Calculated properties

Calculations on Au3PO6 (Cmmm, #65) with MS-B86bl yield a calculated VBM–CBM gap of 0.00 eV.
With r²SCAN, we obtain for Mg2LaTaO6 (R-3, #148) (at 10 gigapascals) a cell volume per atom of 12.2 Å^3/atom.
Calculations on A15 tungsten (+1% [111] uniaxial strain) with AM05 (remark: doubtful: the average over energy may be far from the value at the Fermi level itself, and can even change the other way) yield a DOS within ~0.2 eV of E_F of 0.358 states/eV per atom.
Calculations on Be2SnGePAs3 (P1) with optB86b-vdW yield a calculated minimum direct band gap of 0.984 eV.
With r²SCAN, we obtain for Lu2Cr2C3 (C2/m, #12) (-1.6% biaxial strain parallel to (100)) (remark: doubtful: the average over energy may be far from the value at the Fermi level itself, and can even change the other way) a DOS within ~0.2 eV of E_F of 0.517 states/eV per atom.
With DD-PBE0, we obtain for C5H12Cl2N4OZn (P-1, #2) a calculated minimum direct band gap of 7.841 eV.
With r²SCAN, we obtain for LaYAl2O6 (Imm2, #44) (at 9 gigapascals) a unit-cell edge length a of 5.225 Å, a unit-cell parameter b of 7.370 Å, a cell parameter along the c axis of 5.256 Å, a density of 6.199 g/cm3, an avg. NN distance r_NN of 1.957 Å and a min. La–1NN distance of 2.350 Å.
Calculations on FeCo3N (Pm-3m) (+2.4% uniaxial strain along [110], other dimensions held) with GGA-PBEsol yield an E_strained − E_unstrained of 6.724 meV atom⁻¹ and a tension-positive uniaxial stress of 8.735 GPa.